ωB97M-V//ωB97X-D3(BJ) gives the gas-phase dissociative ionization e⁻ + Hf(NH2)(NMe2) → Hf(NMe2) + NH2⁺ + 2 e⁻ (remark: not checked against measurements) a 0 K thermochemical threshold energy of 15.52 eV.

r2SCAN+rVV10 predicts that the reaction O-H* + HfCp2Cl2 → O-Hf(C5H5)2Cl* + HCl (HfCp2Cl2 = dichlorobis(cyclopentadienyl)hafnium) on amorphous SiO<sub>2</sub> film surface with an areal OH density of 4.1/nm² (lateral cell area: 1.45 nm²) (remark: one patch of a glass that a learned potential made; the slab has a lower form) has a final-state (FS) bond length of the new Hf–O bond of 1.97 Å.

CCSD(T)-corrected RPA+rSE//r2SCAN+rVV10 gives acetic acid adsorbed on β-Si3N4(0001) with 6.0 OH and 6.0 NH per nm² (non-dissociative adsorption, θ = 0.67 nm⁻²) (remark: not checked against measurements; the surface is metastable, as it has a lower form) an E<sub>slab</sub>+ads − E<sub>slab</sub> − E<sub>ads</sub>,free of -0.73 eV.

ωB97X-D3(BJ) gives gaseous Al(OEt)3 (name: triethoxoaluminium) a distance between the central Al atom and a coordinating O atom of 1.687 Å and an O–Al–O angle of 120 degrees.